First-principles data

Cd₆S₃Se₂Te (P4/mmm), at 8 GPa; PBE+D3(BJ); volume: 20.5 Å3/atom
Ga2AlN3 (P3m1), +0.8% biaxial strain in the (10-10) plane; PET-MAD-S 1.6 (machine-learned potential); volume: 11.2 Å3/atom